Simulation summary

Calculations on the (112) surface of LaY2C4 in C2/m with r2SCAN+rVV10 yield a work function φ of 2.68 eV. Calculations on the (211) surface of LiCoB4 in Pbam with r2SCAN yield a work function φ of 4.75 eV. Calculations on the tetragonal Ta2NbRe2 (1 1 2) surface in No. 139 with r2SCAN yield a work function φ of 4.27 eV. Calculations on the trigonal LiZrSe2 (0001) surface in No. 164 with r2SCAN yield a work function φ of 2.06 eV. Calculations on the B2 CoAl (1 1 1) surface in No. 221 with r2SCAN yield a work function φ of 4.43 eV. With r2SCAN, we obtain for the cubic Lu3GaN (3 1 0) surface in No. 221 a work function φ of 3.25 eV. With r2SCAN, we obtain for the MgZn2-type ZrRu2 (11-22) surface a work function φ of 4.23 eV. Calculations on the rhombohedral IrGaSi6 (02-21) surface in No. 148 with r2SCAN yield a work function φ of 4.52 eV. With r2SCAN, we obtain for the (10-13) surface of SrNi2Ge in P63/mmc (no spin) a work function φ of 3.37 eV. With r2SCAN+rVV10, we obtain for the (100) surface of Cd3In4Al in I4/mmm a work function φ of 4.06 eV. With r2SCAN, we obtain for the tetragonal Ta4PtP (1 1 2) surface in No. 124 a work function φ of 4.43 eV. Calculations on the cubic Ni3Si (1 1 0) surface in No. 221 (spin polarisation off) with r2SCAN yield a work function φ of 4.78 eV.